Simulation summary

Formula & Symmetry & System & Functional & Remark & Result \\
\hline
Mg3ZnSeS3 & Cm & - & DFT (PBE) & - & volume 23 Å^3/atom \\
Ga4Lu3InO12 & R3 & - & SevenNet-l3i5 (machine-learned potential) & doubtful: the cell and its end members may not have kept one structure & energy relative to the composition-weighted average of GaLuO$_3$ and GaInO$_3$ in their R3 forms 2.508 meV per atom \\
SrSnO3 & Imma & N substituting for O (3-fold site), 1 in 24 & WC & - & net spin magnetization integrated over the cell 1 Bohr magnetons; maximum atom-resolved spin moment 0.700 Bohr magnetons \\
ordered Ge$_{0.5}$Si$_{0.5}$O$_2$ & I4$_1$md & substitutional B impurity at the Ge site (B$_{\mathrm{Ge}}$), 1 of 6 replaced & DFT-LDA & doubtful & net spin magnetization integrated over the cell 0.202 Bohr magnetons; maximum atom-resolved spin moment 0.057 Bohr magnetons \\
MnCaLi$_3$N$_3$ & R-3 & substitutional Sb impurity at the Ca site (Sb$_{\mathrm{Ca}}$), 1 of 4 replaced & DFT (PBE) & - & net spin magnetization integrated over the cell 0.998 Bohr magnetons; maximum atom-resolved spin moment 2.316 Bohr magnetons \\
4H-Ag & P63/mmc & - & MS2 & - & density of states within about 0.2 eV of the Fermi energy 0.273 states/eV per atom; average v$_F$ 13.52 10⁵ m/s \\
AlB2N3 & - & sheet & PET-MAD-S 1.6 (machine-learned potential) & doubtful: the cell and its end members may not have kept one structure & mixing energy relative to isostructural BN and AlN sheets 108.9 meV per atom \\
HfTeS$_2$ & - & 2D sheet & DFT (PBE) & - & density of states within about 0.4 eV of the Fermi energy 0.091 states/eV per atom \\